Computed values

Compound	Case	Theory	Remark	O 1s BE shift (initial state only) vs. mean O BE of the defect-free film [eV]	Initial-state ΔBE(O 1s) vs. the same atom without the defect [eV]
a-InGaZnO4	O atom (bonded to 1 Ga and 3 Zn; to 1 Ga and 2 Zn without the defect; 1.67 Å from the defect) at an O vacancy (charge +2; the missing O was bonded to 1 In and 3 Zn; nearest metals Zn at 2.0 Å, Zn at 2.1 Å, In at 2.3 Å, Zn at 2.6 Å and In at 3.2 Å)	r²SCAN	not checked against measurements; a learned potential made the glass; without the cell's charged background, about 0.2 eV higher per unit of positive charge; with the core hole its sign may differ	0.26	0.83